[r²SCAN] tetragonal Ni₉GeAs₂ in P4/mmm: V/N = 11.1 Å3/atom
[r2SCAN+rVV10] tetragonal Ti₂Ca₂O₅Br₂ in I4/mmm: V/N = 16.7 Å3/atom
[r²SCAN] Ru2TaSi in I4/mmm: V/N = 14.2 Å3/atom
[r²SCAN] Ba7H12Br2 in P-6: V/N = 20.4 Å3/atom